Simulation summary

HfTiGeSi3 [C2], (100) surface, 8.6 Å film by DFT-LDA → average nearest-neighbor distance ⟨dNN⟩ 2.518 Å, z_max − z_min of the slab's atomic positions 6.670 Å, minimum interatomic distance 2.419 Å
ZrO2 [P42/nmc], Nb substituting for Zr, 1 in 8 by DFT-LDA → substitution energy 3.41 eV
L12 Fe3Ni [Pm-3m] by DFT (PBEsol) (remark: doubtful) → average Fermi velocity 2.471 10⁵ m/s
L12 Ni3Pd [Pm-3m] by MEAM (force field) → polycrystalline transverse sound velocity 2.846 km s⁻¹, θD^el 413.0 K
TaWCN [Cm] by DFT (PBEsol) (remark: doubtful: it includes the strain energy of another functional's geometry) → formation energy -0.69 eV per atom
BiFe2AlO6 [R3], neutral Al vacancy, 40-atom cell by DFT (PBE) → total spin magnetic moment of the cell 3 μB, largest local magnetic moment (spin contribution) 3.498 μB
α′-CoFe by DFT-LDA → total magnetic moment per atom 2.14 Bohr magnetons per atom; vs measured: saturation moment per atom 2.4 μB (nearly complete atomic order)
Bi2OS2, sheet by r2SCAN meta-GGA → conduction band minimum below the vacuum level 4.00 eV
MgCdHg2Br8, sheet by DFT (PBE) → valence band maximum below the vacuum level 7.04 eV
B2NP (11-20) surface [P3m1], 4.3 Å film by HSE06@PBE → theoretical band gap 1.03 eV
GeSb2Te4 (10-11) surface [R-3m], 11.0 Å film by PW91 → WF 4.28 eV
TiSe2, neutral Ti vacancy (V(Ti)) in a sheet, 36-atom cell by DFT (PBE) → thickness t measured between outermost atomic centres 3.123 Å, mean radial displacement of the defect's first coordination shell (positive outward) 0.061 Å, maximum atomic displacement in the host lattice 0.083 Å
RuOCl2 [Immm], sheet, 2 layers by DFT-LDA → average DOS within approximately ±0.2 eV of the Fermi level 0.252 states/eV per atom
CrTiHfN3 [Imm2] by MACE-MPA-0 (machine-learned potential) → incompressibility 218 GPa
TiTaRu2 [P4/mmm] by PET-MAD-S 1.6 (machine-learned potential) → incompressibility 161 GPa
MgCd4ZnTe6 [Cm], In-for-Cd substitution (In(Cd)) (site 4 of 4), 1 in 12 by DFT (PBE) (remark: doubtful) → substitution energy 0.78 eV